Calculated properties

When InGaAlP3 [Imm2, No. 44] is calculated with PBEsol, the energy of formation is -0.4 eV per atom.
When PbTi2SnO6 [P4/mmm, No. 123] is calculated with PBE, the energy of formation is -2.3 eV per atom.
When CuMg [Pm-3m, No. 221] is calculated with r2SCAN, the volume is 15 Å³ per atom.
When α-anhydrous beryllium sulfate is calculated with r²SCANh, the computed band gap is 8.8 eV.
We ran PBE on Nb4BCTe2 [P-3m1, No. 164] and found that its density of states within about 0.2 eV of the Fermi level is 0.491 states/eV per atom.
When a sheet of GeSe (+3% uniaxial strain along a shortest lattice vector) is calculated with PBE (remark: doubtful: the k-points may have missed a band edge, or a crossing of bands), the computed band gap is 0.9 eV.
When Sn6SSe2Te3 [C2/m, No. 12] (-1% biaxial strain parallel to (001)) is calculated with LDA, the volume is 27 Å³ per atom.
When Zn2GaAl3O8 [Cm, No. 8] is calculated with PBE, the volume is 10 Å³ per atom.
When MnFeCo [I4mm] is calculated with MEAM (force field), the bulk modulus is 175 GPa.
We ran PBEsol on rock-salt SiC [Fm-3m] (+2% biaxial strain in the (001) plane) and found that its lowest optical phonon at the zone centre (negative if imaginary) is 296.1 cm⁻¹.
We ran PBEsol on Fe3Ni2 [C2/m, No. 12] (uniaxially strained by -1.5% along [001]) and found that its net moment is 1.7 μB per atom. Measurements on unstrained Fe0.6Ni0.4 (alloy, Fm-3m) find a saturation moment per atom of 1.82 μB.
We ran PBEsol on Al4P2BiSb [Pmm2] (-2.4% uniaxial strain along [010]) and found that its longest distance from Bi to its first shell of neighbours is 2.668 Å and its mean transverse strain is 0.621 %.